Ti(N(CH3)2)3Cp(NH) adsorbed on N/Ti-terminated TiN(100) was studied in rev-vdW-DF2, where its largest C-C bond length inside the adsorbate equals 1.42 angstrom.